Relaxed structures from a DFT study of interstitial C near the interface of Al2O3 on 4H-SiC(0001)

They can include metastable forms and reference structures, such as a clean host or a free molecule. Learned potentials proposed many of the starting structures, and made any amorphous part.

A periodic cell (Al50C76H4O81Si75, charge -2), relaxed in r2SCAN:
286
Lattice="11.0974 0 0 -0.4268 11.0892 0 0.2194 0.2714 24.2736" pbc="T T T"
C 8.179 0.779 0.123
C 10.326 3.061 0.22
C 7.315 3.726 0.226
C 4.28 4.42 0.171
C 6.487 6.638 0.227
C 3.429 7.496 0.242
C 0.425 8.19 0.199
C 5.588 9.613 0.178
C 0.049 0.072 0.303
C 5.175 1.499 0.309
C 8.662 8.888 0.286
C 2.582 10.454 0.266
C 2.212 2.317 0.367
C 1.289 5.218 0.368
C 9.456 5.961 0.427
Si 6.485 0.248 0.798
Si 8.607 2.502 0.793
Si 5.605 3.253 0.837
Si 4.737 6.172 0.752
Si 1.7 7.002 0.844
Si 6.883 8.382 0.801
Si 0.458 1.822 0.879
Si 7.729 5.431 0.905
Si 3.918 9.191 0.877
Si 0.869 9.876 0.873
Si 8.993 10.661 0.863
Si 3.487 1.049 0.964
Si 2.636 4.038 0.991
Si 10.703 4.723 1.044
Si 9.91 7.68 0.989
C 6.467 0.282 2.719
C 8.599 2.506 2.724
C 5.6 3.255 2.744
C 4.732 6.211 2.697
C 6.899 8.421 2.719
C 3.47 1.041 2.812
C 0.489 1.789 2.773
C 2.616 4.01 2.838
C 7.73 5.457 2.79
C 1.75 6.953 2.759
C 9.88 7.688 2.843
C 3.887 9.185 2.759
C 0.91 9.907 2.768
C 9.017 10.65 2.758
C 10.716 4.727 2.876
Si 1.754 0.541 3.407
Si 9.866 1.287 3.39
Si 6.889 2.014 3.36
Si 3.91 2.774 3.423
Si 8.995 4.221 3.429
Si 6.014 4.983 3.385
Si 3.045 5.746 3.407
Si 8.159 7.189 3.41
Si 5.18 7.931 3.356
Si 2.185 8.675 3.401
Si 10.297 9.424 3.413
Si 7.311 10.146 3.376
Si 4.34 10.892 3.398
Si 0.909 3.498 3.453
Si 0.063 6.464 3.457
C 1.758 0.54 5.293
C 9.867 1.289 5.284
C 6.88 2.021 5.266
C 3.902 2.767 5.301
C 0.912 3.5 5.325
C 9.006 4.236 5.312
C 6.018 4.989 5.285
C 3.046 5.734 5.301
C 0.063 6.462 5.332
C 8.161 7.2 5.3
C 5.178 7.934 5.266
C 2.191 8.674 5.295
C 10.297 9.426 5.296
C 7.307 10.15 5.273
C 4.326 10.891 5.284
Si 6.457 0.295 5.906
Si 3.471 1.038 5.909
Si 0.479 1.771 5.923
Si 8.578 2.513 5.921
Si 5.611 3.263 5.918
Si 2.624 4.003 5.931
Si 10.721 4.733 5.942
Si 7.729 5.477 5.927
Si 4.749 6.221 5.934
Si 9.872 7.7 5.933
Si 6.879 8.43 5.921
Si 3.902 9.165 5.92
Si 0.907 9.902 5.925
Si 9.011 10.652 5.912
Si 1.77 6.956 5.951
C 6.449 0.297 7.783
C 3.47 1.043 7.778
C 0.48 1.77 7.793
C 8.574 2.517 7.802
C 5.614 3.271 7.801
C 2.625 4 7.806
C 10.721 4.735 7.815
C 7.739 5.486 7.803
C 4.75 6.224 7.826
C 1.772 6.947 7.833
C 9.876 7.704 7.808
C 6.877 8.433 7.806
C 3.899 9.17 7.81
C 0.907 9.891 7.801
C 9.008 10.653 7.79
Si 8.144 0.786 8.428
Si 5.18 1.541 8.418
Si 2.192 2.272 8.418
Si 10.288 3 8.423
Si 9.444 5.987 8.45
Si 8.586 8.928 8.443
Si 2.611 10.412 8.42
Si 10.725 11.128 8.419
Si 7.314 3.777 8.458
Si 4.33 4.494 8.461
Si 1.338 5.217 8.459
Si 6.463 6.707 8.466
Si 3.471 7.454 8.492
Si 0.488 8.162 8.477
Si 5.606 9.669 8.459
C 8.126 0.785 10.311
C 5.175 1.555 10.278
C 2.189 2.27 10.299
C 10.276 2.988 10.294
C 1.336 5.186 10.339
C 9.464 6.011 10.317
C 6.474 6.706 10.348
C 8.585 8.939 10.318
C 2.6 10.433 10.285
C 10.724 11.116 10.293
C 7.326 3.8 10.361
C 4.326 4.489 10.356
C 3.47 7.469 10.402
C 0.508 8.142 10.383
C 5.607 9.677 10.357
Si 3.475 1.063 10.903
Si 0.477 1.762 10.876
Si 8.561 2.505 10.872
Si 2.617 3.969 10.946
Si 10.7 4.728 10.929
Si 0.918 9.891 10.918
Si 9 10.662 10.9
Si 6.411 0.323 10.983
Si 5.621 3.264 10.975
Si 7.795 5.542 11.037
Si 4.771 6.224 10.986
Si 9.873 7.731 10.991
Si 6.88 8.431 10.997
Si 3.888 9.238 10.957
Si 1.786 6.861 11.057
H 0.493 1.731 12.352
O 3.539 1.159 12.548
O 8.453 2.408 12.524
O 10.56 4.673 12.505
H 4.783 6.183 12.468
O 3.771 9.574 12.543
O 9.076 10.763 12.536
O 6.234 0.464 12.615
O 5.676 3.177 12.597
O 2.669 3.873 12.609
O 9.752 7.941 12.644
O 6.93 8.301 12.592
O 0.894 9.777 12.558
O 8.03 5.707 12.673
O 1.898 6.609 12.67
Al 9.295 4.212 13.641
Al 8.116 7.47 13.587
Al 4.277 11.031 13.587
Al 9.512 1.146 13.715
Al 6.878 2.334 13.651
Al 2.126 8.908 13.69
Al 10.125 9.55 13.72
Al 3.497 2.572 13.768
Al 2.577 5.274 13.871
O 10.238 2.718 14.143
O 10.845 0.181 14.423
O 7.69 3.783 14.548
O 7.938 1.056 14.591
O 4.901 1.66 14.567
O 8.681 8.955 14.639
O 2.696 10.486 14.618
O 1.977 1.816 14.694
C 3.335 7.945 14.719
O 3.768 4.043 14.765
O 3.534 6.457 14.822
O 0.471 9.082 14.803
O 1.197 4.567 14.917
Al 1.024 11.122 14.913
Al 0.614 2.876 15.028
O 9.707 5.312 15.031
O 5.215 10.462 15.223
O 7.594 6.862 15.255
Al 7.842 5.145 15.709
Al 6.74 11.172 15.794
Al 0.118 5.552 15.91
Al 3.873 9.361 15.949
Al 4.784 1.222 16.275
Al 8.159 8.397 16.252
Al 4.368 4.374 16.365
O 1.015 6.941 16.419
Al 2.92 7.158 16.442
O 10.982 2.442 16.637
Al 0.462 8.664 16.586
O 6.198 4.407 16.706
O 0.628 10.819 16.674
O 6.454 1.411 16.865
O 7.434 10.035 16.944
O 4.124 2.711 17.13
O 4.506 7.923 17.143
O 9.756 8.466 17.125
O 2.267 8.908 17.055
O 3.567 11.021 17.146
O 8.821 5.041 17.284
O 3.214 5.471 17.296
Al 0.253 1.023 17.629
O 0.3 4.806 17.621
Al 6.837 2.984 17.652
Al 10.027 3.617 17.727
O 7.331 7.458 17.78
Al 1.987 10.493 17.889
O 8.523 2.665 18.093
O 1.871 1.188 18.437
Al 1.871 5.177 18.413
Al 8.623 6.406 18.367
Al 5.678 7.779 18.365
O 10.07 0.212 18.554
Al 3.34 2.153 18.588
O 0.542 9.09 18.702
Al 7.186 10.344 18.719
Al 9.904 8.968 18.929
O 5.637 9.508 18.998
O 10.651 2.665 19.212
O 2.407 3.591 19.216
Al 9.156 1.521 19.398
O 6.171 3.457 19.351
O 9.818 7.174 19.402
O 4.636 1.204 19.501
O 2.63 10.119 19.498
O 7.399 0.846 19.588
O 5.422 6.437 19.624
O 8.266 9.319 19.636
Al 4.309 10.475 19.645
O 1.691 6.45 19.688
O 8.158 5.435 19.785
Al 1.823 8.427 19.785
Al 6.49 5.078 19.992
Al 1.046 2.829 20.085
Al 5.97 2.029 20.436
O 3.473 8.168 20.508
Al 9.436 6.247 20.922
O 1.507 1.381 21.067
Al 4.429 6.911 21.101
O 10.252 9.689 21.07
O 9.636 1.198 21.205
O 0.693 4.172 21.178
Al 1.491 5.826 21.416
Al 8.547 9.178 21.43
O 4.546 10.352 21.441
Al 11.158 0.283 21.496
O 1.416 8.923 21.527
O 4.448 2.58 21.606
O 3.416 5.492 21.623
O 8.287 7.377 21.686
O 7.219 2.337 21.811
O 6.472 5.128 21.826
O 10.987 6.805 21.75
O 5.754 7.891 21.884
O 9.26 4.659 22.034
Al 3.052 9.341 21.974
O 7.303 10.362 21.975
Al 3.017 1.439 22.09
Al 8.283 0.946 22.376
Al 7.674 3.941 22.541
Al -0.012 8.516 22.501
Al 5.775 9.613 22.478
Al 3.94 4.068 22.605
Al 6.904 6.781 22.572
Al 10.864 4.176 22.721
O 2.73 10.948 23.002
O 3.539 8.037 23.081
O 0.347 0.34 23.157
O 2.617 2.805 23.168
O 1.233 5.241 23.216
O 9.336 9.088 23.156
H 5.371 1.768 23.488
H 9.733 6.281 23.613

A periodic cell (Al50C76H4O81Si75, charge -1, net moment 1 μB), relaxed in r2SCAN:
286
Lattice="11.0974 0 0 -0.4268 11.0892 0 0.2194 0.2714 24.2736" pbc="T T T"
C 8.172 0.789 0.119
C 10.322 3.074 0.21
C 7.312 3.741 0.201
C 4.278 4.428 0.158
C 6.477 6.648 0.214
C 0.434 8.204 0.184
C 5.575 9.62 0.169
C 0.055 0.084 0.281
C 5.17 1.511 0.301
C 3.425 7.506 0.271
C 8.667 8.907 0.266
C 2.585 10.469 0.27
C 2.209 2.328 0.359
C 1.29 5.23 0.369
C 9.456 5.974 0.41
Si 6.478 0.258 0.79
Si 8.602 2.515 0.778
Si 5.605 3.265 0.825
Si 4.734 6.181 0.75
Si 6.882 8.394 0.78
Si 8.996 10.678 0.845
Si 0.454 1.834 0.868
Si 7.727 5.444 0.886
Si 1.696 7.013 0.851
Si 3.916 9.201 0.891
Si 0.869 9.891 0.867
Si 3.486 1.066 0.967
Si 2.635 4.048 0.984
Si 10.701 4.735 1.038
Si 9.912 7.695 0.97
C 6.463 0.296 2.709
C 8.597 2.522 2.71
C 5.598 3.268 2.733
C 4.73 6.223 2.69
C 6.9 8.438 2.7
C 9.022 10.669 2.742
C 3.469 1.058 2.811
C 0.489 1.804 2.764
C 2.615 4.022 2.831
C 7.728 5.471 2.771
C 1.745 6.967 2.759
C 9.88 7.705 2.825
C 3.885 9.203 2.764
C 0.911 9.924 2.76
C 10.714 4.74 2.867
Si 6.888 2.03 3.347
Si 5.179 7.947 3.342
Si 1.753 0.558 3.404
Si 9.866 1.305 3.378
Si 3.909 2.788 3.421
Si 0.907 3.512 3.445
Si 8.992 4.236 3.415
Si 6.014 4.996 3.37
Si 3.041 5.759 3.397
Si 0.056 6.478 3.444
Si 8.157 7.204 3.386
Si 2.181 8.691 3.396
Si 10.298 9.441 3.402
Si 7.313 10.164 3.357
Si 4.339 10.911 3.397
C 1.758 0.56 5.292
C 9.868 1.309 5.275
C 6.88 2.04 5.253
C 3.899 2.782 5.305
C 0.909 3.515 5.319
C 9.004 4.254 5.299
C 6.016 5.002 5.268
C 3.04 5.748 5.287
C 0.053 6.477 5.317
C 8.156 7.215 5.275
C 5.171 7.955 5.252
C 2.183 8.692 5.287
C 10.3 9.444 5.289
C 7.309 10.171 5.255
C 4.324 10.913 5.282
Si 6.459 0.317 5.889
Si 3.468 1.051 5.921
Si 0.477 1.789 5.922
Si 8.579 2.533 5.907
Si 5.611 3.277 5.907
Si 2.619 4.021 5.924
Si 10.717 4.749 5.93
Si 7.724 5.494 5.905
Si 4.746 6.235 5.904
Si 1.759 6.969 5.928
Si 9.863 7.716 5.91
Si 6.877 8.449 5.886
Si 3.89 9.187 5.906
Si 0.911 9.925 5.923
Si 9.014 10.672 5.898
C 6.453 0.321 7.766
C 3.466 1.056 7.804
C 0.481 1.789 7.798
C 8.576 2.542 7.789
C 5.614 3.284 7.793
C 2.618 4.024 7.803
C 10.716 4.751 7.808
C 7.729 5.506 7.786
C 4.744 6.237 7.788
C 1.754 6.962 7.805
C 9.862 7.721 7.784
C 6.874 8.455 7.765
C 3.882 9.192 7.798
C 0.915 9.918 7.808
C 9.014 10.675 7.779
Si 8.153 0.815 8.406
Si 5.18 1.556 8.42
Si 2.192 2.299 8.431
Si 10.288 3.017 8.423
Si 7.315 3.795 8.445
Si 4.329 4.509 8.432
Si 9.435 6 8.426
Si 6.449 6.736 8.419
Si 3.457 7.461 8.431
Si 0.472 8.191 8.436
Si 8.577 8.952 8.408
Si 5.597 9.685 8.4
Si 10.731 11.146 8.427
Si 1.327 5.239 8.454
Si 2.61 10.431 8.475
C 8.143 0.819 10.285
C 5.191 1.567 10.292
C 2.197 2.314 10.306
C 10.279 3.005 10.3
C 4.337 4.503 10.327
C 9.44 6.017 10.293
C 6.443 6.753 10.302
C 3.439 7.456 10.313
C 0.468 8.172 10.32
C 8.567 8.963 10.292
C 5.59 9.688 10.275
C 10.737 11.13 10.309
C 7.332 3.828 10.359
C 1.317 5.225 10.36
C 2.609 10.443 10.41
Si 6.439 0.32 10.902
Si 0.496 1.783 10.88
Si 8.571 2.532 10.897
Si 5.641 3.281 10.925
Si 10.67 4.743 10.935
Si 4.746 6.244 10.925
Si 9.843 7.73 10.931
Si 6.861 8.47 10.899
Si 3.895 9.172 10.927
Si 9.005 10.689 10.889
Si 3.486 1.127 11.005
Si 2.625 4.024 10.953
Si 7.753 5.594 11.005
Si 1.741 6.941 10.962
Si 0.894 9.874 10.977
H 0.543 1.738 12.35
H 4.743 6.234 12.413
O 6.403 0.219 12.539
O 10.485 4.685 12.515
O 4.06 9.083 12.544
O 9.061 10.745 12.517
O 3.53 1.448 12.581
O 8.489 2.455 12.56
O 5.693 3.195 12.586
O 2.796 4.091 12.619
O 7.822 5.907 12.599
O 1.802 6.888 12.616
O 9.674 7.896 12.574
O 6.797 8.513 12.587
O 0.793 9.577 12.601
Al 5.543 9.727 13.256
Al 4.101 2.855 13.535
Al 8.097 7.464 13.565
Al 9.457 3.943 13.714
Al 10.177 9.365 13.692
Al 9.634 0.969 13.771
Al 6.952 2.355 13.794
Al 1.802 8.338 13.791
Al 2.595 5.338 13.979
O 10.454 2.517 14.115
O 10.563 11.039 14.366
O 7.805 3.772 14.566
O 8.665 8.963 14.57
O 2.496 9.878 14.552
O 8.068 1.077 14.66
O 5.284 1.969 14.653
O 3.989 4.341 14.725
O 2.8 6.98 14.78
O 0.274 8.458 14.794
Al 1.167 11.057 14.861
O 2.092 1.649 14.986
O 1.321 4.483 15.005
Al 0.765 2.752 15.13
O 9.869 5.038 15.103
O 7.832 6.749 15.21
C 5.613 9.86 15.228
O 6.277 8.688 15.47
Al 8.069 5.103 15.725
Al 3.719 9.507 15.864
Al 6.857 11.262 15.932
Al 0.194 5.416 16.032
Al 4.777 1.38 16.212
Al 8.01 8.438 16.179
Al 4.475 4.362 16.42
Al 2.808 7.083 16.557
Al 0.314 8.523 16.621
O 0.554 10.613 16.585
O 10.94 2.327 16.664
O 6.261 4.374 16.769
O 0.969 6.806 16.752
O 2.247 8.823 16.813
O 3.476 11.058 16.808
O 6.405 1.409 16.957
O 4.387 7.84 16.974
O 4.071 2.745 17.132
O 7.671 10.227 17.081
O 9.635 8.345 17.175
O 8.938 5.068 17.348
O 3.239 5.422 17.27
Al 0.268 0.874 17.561
Al 6.866 2.966 17.715
O 0.39 4.607 17.67
O 7.264 7.455 17.712
Al 10.045 3.546 17.781
Al 1.962 10.396 17.75
O 8.543 2.596 18.104
Al 5.606 7.746 18.202
O 1.902 1.053 18.311
Al 8.7 6.57 18.299
Al 1.9 5.123 18.434
Al 3.295 2.097 18.569
O 0.567 9.039 18.612
O 9.774 11.208 18.673
Al 7.145 10.311 18.755
O 5.575 9.47 18.872
Al 9.898 9.085 18.986
O 2.405 3.516 19.238
O 10.623 2.633 19.29
O 2.731 9.957 19.255
O 4.62 1.158 19.45
Al 9.182 1.454 19.431
O 6.191 3.456 19.378
O 5.365 6.433 19.53
O 9.852 7.262 19.451
O 7.384 0.815 19.625
Al 4.322 10.439 19.637
O 8.155 5.561 19.733
O 1.717 6.414 19.682
O 8.205 9.294 19.675
Al 1.801 8.411 19.788
Al 6.513 5.124 19.926
Al 1.02 2.834 20.129
Al 5.955 2.016 20.437
O 3.394 8.122 20.597
Al 9.436 6.29 20.905
O 1.537 1.345 21.019
Al 4.436 6.876 21.041
O 10.228 9.674 21.008
O 9.631 1.152 21.235
O 0.701 4.18 21.196
Al 1.518 5.817 21.425
Al 8.528 9.174 21.445
O 4.518 10.318 21.411
Al 11.171 0.252 21.477
O 1.392 9.1 21.483
O 4.439 2.533 21.591
O 3.433 5.464 21.604
O -0.058 6.84 21.74
O 8.304 7.386 21.748
O 7.211 2.336 21.809
O 6.468 5.141 21.775
O 5.733 7.871 21.85
O 9.259 4.682 22.001
Al 3.04 9.321 22.018
O 7.272 10.352 21.99
Al 3 1.428 22.106
Al 8.26 0.938 22.383
Al 7.669 3.953 22.508
Al 0.004 8.541 22.486
Al 5.751 9.591 22.475
Al 3.954 4.05 22.595
Al 6.888 6.776 22.561
Al 10.85 4.208 22.724
O 2.779 10.953 23.023
O 0.431 0.368 23.133
O 3.523 8.044 23.12
O 9.368 9.164 23.136
O 2.615 2.808 23.157
O 1.24 5.252 23.218
H 5.365 1.774 23.481
H 9.73 6.296 23.597

A periodic cell (Al50C76H4O81Si75, charge +2), relaxed in HSE06:
286
Lattice="11.0974 0 0 -0.4268 11.0892 0 0.2194 0.2714 24.2736" pbc="T T T"
C 8.162 0.785 0.134
C 10.309 3.071 0.225
C 7.302 3.736 0.222
C 4.269 4.427 0.184
C 6.475 6.645 0.229
C 0.422 8.193 0.214
C 5.571 9.616 0.193
C 0.04 0.076 0.294
C 5.161 1.506 0.327
C 3.414 7.499 0.282
C 8.664 8.898 0.252
C 2.57 10.464 0.289
C 2.198 2.324 0.381
C 1.272 5.223 0.363
C 9.447 5.967 0.431
Si 6.471 0.254 0.815
Si 8.593 2.51 0.8
Si 4.728 6.18 0.773
Si 6.881 8.39 0.799
Si 0.443 1.828 0.886
Si 5.596 3.26 0.851
Si 7.72 5.439 0.911
Si 1.69 6.999 0.873
Si 3.907 9.196 0.91
Si 0.858 9.886 0.894
Si 8.986 10.668 0.862
Si 3.477 1.061 0.992
Si 2.62 4.045 1.004
Si 9.899 7.687 0.996
Si 10.692 4.728 1.057
C 6.463 0.289 2.734
C 8.594 2.515 2.733
C 4.732 6.219 2.713
C 6.901 8.431 2.721
C 3.467 1.052 2.835
C 0.483 1.796 2.782
C 5.598 3.265 2.757
C 7.727 5.465 2.798
C 1.744 6.959 2.78
C 3.885 9.196 2.785
C 0.906 9.916 2.784
C 9.015 10.658 2.762
C 2.611 4.021 2.851
C 10.712 4.734 2.89
C 9.875 7.699 2.851
Si 1.751 0.551 3.416
Si 9.863 1.295 3.393
Si 6.887 2.023 3.366
Si 3.908 2.785 3.433
Si 8.991 4.229 3.436
Si 6.014 4.992 3.392
Si 3.045 5.754 3.417
Si 8.155 7.197 3.411
Si 5.183 7.941 3.36
Si 2.182 8.684 3.41
Si 10.293 9.434 3.419
Si 7.311 10.154 3.381
Si 4.34 10.905 3.414
Si 0.906 3.505 3.459
Si 0.057 6.472 3.461
C 1.764 0.554 5.306
C 9.873 1.298 5.298
C 6.885 2.03 5.277
C 3.907 2.779 5.317
C 0.917 3.51 5.338
C 9.009 4.246 5.329
C 6.026 4.998 5.297
C 3.055 5.743 5.316
C 0.063 6.471 5.34
C 8.162 7.209 5.309
C 5.185 7.947 5.278
C 2.194 8.685 5.305
C 10.302 9.437 5.311
C 7.313 10.16 5.288
C 4.331 10.906 5.303
Si 6.465 0.308 5.907
Si 3.475 1.051 5.916
Si 0.487 1.783 5.926
Si 8.583 2.519 5.92
Si 5.617 3.271 5.914
Si 2.629 4.013 5.933
Si 10.726 4.742 5.939
Si 7.732 5.488 5.929
Si 4.763 6.232 5.929
Si 1.774 6.964 5.938
Si 9.873 7.709 5.922
Si 6.885 8.44 5.92
Si 3.905 9.178 5.912
Si 0.917 9.918 5.922
Si 9.017 10.663 5.915
C 6.461 0.311 7.802
C 3.481 1.058 7.804
C 0.499 1.784 7.813
C 8.585 2.522 7.813
C 5.625 3.28 7.809
C 2.636 4.012 7.825
C 10.735 4.743 7.828
C 7.749 5.499 7.83
C 4.773 6.237 7.838
C 1.781 6.957 7.826
C 9.881 7.712 7.809
C 6.889 8.448 7.829
C 3.906 9.183 7.812
C 0.928 9.912 7.813
C 9.021 10.664 7.814
Si 8.157 0.797 8.436
Si 5.19 1.555 8.417
Si 2.209 2.288 8.439
Si 10.299 3.006 8.415
Si 7.327 3.777 8.444
Si 4.345 4.506 8.443
Si 1.353 5.232 8.45
Si 9.464 5.994 8.44
Si 0.495 8.181 8.43
Si 8.603 8.937 8.433
Si 5.604 9.685 8.439
Si 2.636 10.428 8.427
Si 10.742 11.144 8.415
Si 6.48 6.726 8.475
Si 3.483 7.462 8.451
C 5.193 1.574 10.295
C 10.29 2.986 10.29
C 4.354 4.508 10.347
C 9.49 6.008 10.327
C 0.509 8.171 10.327
C 8.61 8.94 10.347
C 2.647 10.446 10.334
C 10.754 11.128 10.305
C 8.143 0.786 10.353
C 2.216 2.297 10.359
C 7.342 3.796 10.363
C 1.357 5.219 10.358
C 6.503 6.736 10.433
C 3.48 7.463 10.357
C 5.596 9.689 10.353
Si 0.492 1.778 10.887
Si 8.586 2.512 10.889
Si 5.64 3.282 10.926
Si 10.73 4.711 10.913
Si 6.894 8.496 10.919
Si 0.955 9.897 10.864
Si 9.035 10.671 10.891
Si 6.415 0.333 10.982
Si 3.506 1.089 10.951
Si 2.647 4.019 10.952
Si 7.828 5.509 11.001
Si 4.767 6.234 10.967
Si 1.778 6.93 10.96
Si 9.907 7.718 10.963
Si 3.891 9.185 10.951
H 0.474 1.726 12.367
O 10.629 4.585 12.489
H 4.729 6.22 12.461
O 0.965 9.698 12.521
O 9.152 10.676 12.549
O 6.187 0.414 12.619
O 3.639 1.178 12.634
O 8.488 2.451 12.569
O 5.64 3.218 12.601
O 2.795 4.041 12.638
O 8.091 5.521 12.647
O 1.853 6.895 12.627
O 6.833 8.837 12.625
O 3.784 9.283 12.611
O 9.887 7.888 12.669
Al 10.495 9.556 13.422
Al 4.23 10.876 13.466
Al 4.041 2.941 13.563
Al 9.355 4.06 13.594
C 7.539 8.429 13.612
Al 2.059 8.481 13.683
Al 9.599 1.069 13.757
Al 6.905 2.324 13.755
Al 8.715 6.768 13.783
Al 2.527 5.429 13.946
O 10.332 2.646 14.193
O 10.55 11.126 14.356
O 7.991 1.007 14.595
O 5.159 1.987 14.639
O 7.781 3.761 14.62
O 2.672 10.151 14.586
O 9.818 5.571 14.707
O 2.87 7.097 14.737
O 0.42 8.75 14.713
O 7.531 9.183 14.667
O 3.92 4.41 14.752
O 2.062 1.744 14.909
O 1.215 4.587 14.978
Al 1.137 11.144 14.953
Al 0.724 2.84 15.098
O 5.072 10.525 15.141
O 7.726 6.734 15.385
Al 6.702 11.078 15.717
Al 7.699 5.02 15.858
Al 0.044 5.554 15.951
Al 3.777 9.626 16.084
Al 4.773 1.338 16.234
Al 7.906 8.345 16.349
Al 4.391 4.369 16.446
Al 2.784 7.171 16.498
O 10.957 2.38 16.639
O 0.909 6.926 16.594
Al 0.303 8.645 16.569
O 0.54 10.707 16.622
O 6.225 4.341 16.79
O 2.254 8.898 16.812
O 6.428 1.339 16.869
O 4.484 8.023 16.862
O 9.592 8.488 16.996
O 7.272 9.998 16.985
O 3.425 11.131 17.022
O 4.081 2.745 17.148
O 8.993 5.068 17.157
O 3.218 5.534 17.263
Al 0.212 0.977 17.642
O 0.333 4.712 17.605
Al 6.819 2.842 17.775
Al 10.061 3.547 17.756
O 7.195 7.388 17.765
Al 1.873 10.429 17.86
O 8.529 2.67 18.135
Al 8.638 6.443 18.302
Al 5.539 7.777 18.291
O 1.839 1.077 18.399
Al 1.855 5.145 18.421
O 9.621 11.196 18.546
Al 3.276 2.085 18.581
O 0.513 9.058 18.58
Al 7.041 10.329 18.739
O 5.483 9.474 18.949
Al 9.838 9.134 18.984
O 10.678 2.538 19.192
O 2.363 3.534 19.19
O 2.647 9.953 19.336
Al 9.129 1.447 19.421
O 6.118 3.449 19.379
O 9.771 7.259 19.353
O 7.338 0.849 19.541
O 4.577 1.165 19.501
O 5.314 6.444 19.559
O 8.129 9.304 19.613
O 8.133 5.454 19.68
O 1.659 6.419 19.669
Al 4.237 10.449 19.718
Al 1.718 8.404 19.844
Al 6.462 5.114 19.957
Al 1.017 2.815 20.136
Al 5.869 2.056 20.505
O 3.318 8.106 20.634
Al 9.412 6.291 20.882
O 10.158 9.709 20.922
O 1.504 1.35 21.066
Al 4.383 6.891 21.12
O 9.597 1.165 21.203
O 0.654 4.165 21.186
Al 1.484 5.798 21.426
Al 8.483 9.182 21.412
Al 11.131 0.248 21.505
O 1.316 9.105 21.523
O 4.458 10.309 21.468
O 4.393 2.543 21.626
O 3.389 5.452 21.617
O 10.999 6.845 21.694
O 8.252 7.386 21.664
O 7.183 2.337 21.805
O 6.457 5.148 21.778
O 5.707 7.875 21.872
O 9.231 4.699 21.994
O 7.237 10.364 21.966
Al 2.975 9.312 22.072
Al 2.961 1.429 22.161
Al 8.241 0.942 22.398
Al 7.652 3.957 22.531
Al -0.032 8.501 22.549
Al 5.724 9.594 22.506
Al 3.914 4.056 22.639
Al 6.879 6.785 22.573
Al 10.815 4.216 22.739
O 3.505 8.025 23.139
O 9.335 9.11 23.119
O 2.721 10.949 23.065
O 0.342 0.318 23.155
O 2.585 2.814 23.198
O 1.193 5.274 23.222
H 5.358 1.772 23.507
H 9.712 6.284 23.615
